DFT results

- rhombohedral HfNi4Al3 in No. 166, Cd_Al center (8-fold site), 1 in 12: r²SCAN+rVV10+SOC substitution energy 1.5 eV
- Ir2Zn2B in P4/mbm, neutral Ir vacancy, 40-atom cell: r²SCAN largest shift of a host atom 0.205 Å
- rhombohedral Pb2In3GaO8 in No. 166: SCAN calculated band gap 1.8 eV
- rhombohedral ScTi2VO6 in No. 146, Ti_i[0] center, 40-atom cell: r²SCAN (remark: doubtful) largest shift of a host atom 0.298 Å
- orthorhombic ZnHgPb8Se8Te2 in No. 38: GGA-PBEsol energy of formation -0.4 eV/atom
- monoclinic TaNb2C3 in No. 12, V_Nb[0] center (site 3 of 3), 36-atom cell, from the pure elements: r²SCAN+SOC defect formation energy 4.1 eV
- Co2Al5 in P63/mmc, Ga substituting for Co (12-fold site), 1 in 8: LDA (remark: doubtful: it includes the strain energy of another functional's geometry) substitution energy 2.6 eV
- tetragonal Mg2CuGaSe4 in No. 121, I_Se center, 1 in 20: PBEsol+D3(BJ) (remark: doubtful: it includes the strain energy of another functional's geometry) substitution energy 1.1 eV
- orthorhombic YMoN3 (1 1 0) in No. 26, 12.1 Å film: LDA (remark: doubtful: it includes the strain energy of another functional's geometry) surface energy 1.6 J/m2
- hexagonal FrCoF3 in No. 194, Fe_Co center, 1 in 6: r²SCAN+rVV10 net spin moment of the cell 19 μB
- cubic Co4InS8 in No. 216: GGA-PBEsol bulk modulus 81 GPa
- monoclinic LaVOSe2 in No. 12, Co_V center (12-fold site), 1 in 6: GGA-PBEsol density of states within about 0.4 eV of the Fermi level 0.564 states/eV per atom, spin polarisation near the Fermi level 79.42 %, net spin moment of the cell 10.12 μB, largest spin moment on one atom 1.832 μB
- Bi2In2Sb2Te9 in C2/m, sheet, 1 layer: HSE12s calculated smallest direct gap 0.997 eV
- monoclinic Y2AuP2O in No. 12, S_O center, 1 in 6: HSE substitution energy 3.3 eV
- tetragonal BaIr2Sn2 in No. 139: GGA-PBEsol lattice constant a 4.434 Å, lattice constant c 11.83 Å, density 10.84 g/cm³, mean distance to the nearest neighbour 2.792 Å, shortest distance between two atoms 2.613 Å
- BaLaTi2O5 in P4/mmm, Ca substituting for Ba, 1 in 4: PBEsol+DMFT largest lasting moment of a d shell in the paramagnet 0.176 μB, largest instantaneous moment of a d shell 1.332 μB
- orthorhombic InAlPAs (1 0 0) in No. 31, 8.2 Å film: WC ionization energy 5.4 eV
- orthorhombic HfGe (1 0 0) in No. 63, 9.3 Å film: r²SCAN+D3(BJ)+SOC (remark: doubtful: it includes the strain energy of another functional's geometry) surface energy 2.4 J/m2
- cubic perovskite potassium copper fluoride, Cl_F center, 16.7% Cl: GGA-PBEsol density of states within about 0.4 eV of the Fermi level 0.312 states/eV per atom
- tetragonal CsAgCl2 (1 0 0), 12.4 Å film: mBEEF (remark: doubtful: it includes the strain energy of another functional's geometry) surface energy 0.2 J/m2
- CsBe2I5 in C2, neutral Cs vacancy, 32-atom cell, from the pure elements: PET-OMat-S (machine-learned potential) defect formation energy 3.2 eV
- trigonal Al3P2As in No. 156, V_As[0] center, 24-atom cell: GGA-PBEsol (remark: doubtful: the moment doesn't fit the electron count, so bands are partly filled on this k-mesh) net spin moment of the cell 0.706 μB, largest spin moment on one atom 0.045 μB
- LuAgTe2 in P-421m: SevenNet-0 (machine-learned potential) energy of formation -0.9 eV/atom
- La2Pd6P, film, in (0001) orientation,, about 11 Å thick (on the ordered crystal's own axes), with Cu for the outermost Pd: r²SCAN work function 4.0 eV
- Fe5GaP in P4/mmm, Ni substituting for Fe (12-fold site), 1 in 20: PBEsol+SOC density of states within about 0.4 eV of the Fermi level 0.860 states/eV per atom, net spin moment of the cell 38.37 μB, largest spin moment on one atom 2.339 μB, largest orbital moment on one atom, in size 0.071 μB
- orthorhombic LiFe2P2 in No. 69: HSE density of states within about 0.4 eV of the Fermi level 0.461 states/eV per atom
- monoclinic FrRbCu2Te2 in No. 8, Mn_Cu center (site 1 of 2), 1 in 12: HSE substitution energy 0.8 eV
- TaNbW2 in F-43m, Zr substituting for Ta, 25% Zr: r²SCAN-L density of states within about 0.4 eV of the Fermi level 0.854 states/eV per atom
- Ti2SnN, (11-20) film, about 8 Å thick (on the ordered crystal's own axes), with Si for the outermost Sn: GGA-PBEsol net moment 0.0 μB/atom
- monoclinic Hf2Nb3TiC6 (1 0 0) in No. 12, 14.3 Å film: HSE calculated band gap 0.0 eV
- orthorhombic Zr5TiZn6 (0 1 0) in No. 65, 6.9 Å film: BEEF-vdW (remark: doubtful: it includes the strain energy of another functional's geometry) surface energy 1.7 J/m2
- orthorhombic Mg4MoW3N8 in No. 44: GGA-PBEsol mean electron mass 0.58 m_e